Computed values

Calculations on ordered Sc0.8Al0.2N (space group #12) with SevenNet-0+D3(BJ) (machine-learned potential) yield a frequency of the lowest Γ-point optical mode (negative values denote imaginary frequencies) of 179.9 1/cm.
Calculations on BiSbSeTe2 (space group #160) with PET-OMat-S+D3(BJ) (machine-learned potential) yield a frequency of the lowest Γ-point optical mode (negative values denote imaginary frequencies) of 46.07 1/cm.
With PET-OMat-S (machine-learned potential), we obtain for Ti4CdAlC2 (space group #187) a frequency of the lowest Γ-point optical mode (negative values denote imaginary frequencies) of 67.24 1/cm.
With LDA, we obtain for GeSb2STe3 (space group R3m) a frequency of the lowest Γ-point optical mode (negative values denote imaginary frequencies) of 41.14 1/cm.
With PET-OMat-S (machine-learned potential), we obtain for ordered Hf0.2Ti0.8N (space group #87) a frequency of the lowest Γ-point optical mode (negative values denote imaginary frequencies) of 157.1 1/cm.
Calculations on CoCuAl (space group #216) with PET-OMat-S (machine-learned potential) yield a frequency of the lowest Γ-point optical mode (negative values denote imaginary frequencies) of 209.4 1/cm.
Calculations on Zr4CAs4 (space group #139) with PET-OMat-S (machine-learned potential) yield a frequency of the lowest Γ-point optical mode (negative values denote imaginary frequencies) of 23.53 1/cm.
With Stillinger-Weber (force field), we obtain for ordered ZnS0.2Se0.8 (space group #119) a frequency of the lowest Γ-point optical mode (negative values denote imaginary frequencies) of 61.15 1/cm.
Calculations on MgInAlO4 (space group #160) with PBEsol yield a frequency of the lowest Γ-point optical mode (negative values denote imaginary frequencies) of 118.1 1/cm, a one-third of the trace of the high-frequency dielectric tensor of 3.642, a long-wavelength index of refraction (isotropic average) of 1.908 and a double refraction (ne − no) of -0.092.
Calculations on Pb3Sn2SSe4 (space group R3m) with MACE-MPA-0 (machine-learned potential) yield a frequency of the lowest Γ-point optical mode (negative values denote imaginary frequencies) of 22.08 1/cm.
With PET-OMAD-S+D3(BJ) (machine-learned potential), we obtain for ZrTiSeS5 (space group Pm) a frequency of the lowest Γ-point optical mode (negative values denote imaginary frequencies) of 74.44 1/cm.
With PET-OMat-S (machine-learned potential), we obtain for FeCoPd2 (space group #47) a frequency of the lowest Γ-point optical mode (negative values denote imaginary frequencies) of 92.87 1/cm.
With PBE, we obtain for IrNiSi2 (space group Pmc21) a frequency of the lowest Γ-point optical mode (negative values denote imaginary frequencies) of 115.4 1/cm.
Calculations on CdHgZnTe3 (space group #44) with PET-OMat-S (machine-learned potential) yield a frequency of the lowest Γ-point optical mode (negative values denote imaginary frequencies) of 26.52 1/cm.
With PBEsol, we obtain for Ni2GaBi (space group #26) a frequency of the lowest Γ-point optical mode (negative values denote imaginary frequencies) of 57.51 1/cm.
Calculations on CoNiAl2 (space group I4/mmm) with PBE yield a frequency of the lowest Γ-point optical mode (negative values denote imaginary frequencies) of 171.1 1/cm.
Calculations on In2Ga2AlAs5 (space group Cm) with SevenNet-l3i5 (machine-learned potential) yield a frequency of the lowest Γ-point optical mode (negative values denote imaginary frequencies) of 54.41 1/cm.
With PBE+D3(BJ), we obtain for MoSeTe (space group R3m) a frequency of the lowest Γ-point optical mode (negative values denote imaginary frequencies) of 139.4 1/cm.
With PET-OMat-S+D3(BJ) (machine-learned potential), we obtain for WMoTe4 (space group C2/m) a frequency of the lowest Γ-point optical mode (negative values denote imaginary frequencies) of 27.63 1/cm.
With LDA, we obtain for GeSb2SeTe3 (space group #160) a frequency of the lowest Γ-point optical mode (negative values denote imaginary frequencies) of 40.10 1/cm.
With PBEsol, we obtain for CoAg (space group P-6m2) a frequency of the lowest Γ-point optical mode (negative values denote imaginary frequencies) of 98.25 1/cm.
With LDA, we obtain for ordered Ga0.5Al0.5As0.5Sb0.5 (space group #160) a frequency of the lowest Γ-point optical mode (negative values denote imaginary frequencies) of 53.45 1/cm.
Calculations on Ta5NbC6 (space group #12) with SevenNet-0 (machine-learned potential) yield a frequency of the lowest Γ-point optical mode (negative values denote imaginary frequencies) of 67.60 1/cm.
With PBEsol, we obtain for PdNiSi2 (space group #31) a frequency of the lowest Γ-point optical mode (negative values denote imaginary frequencies) of 109.6 1/cm.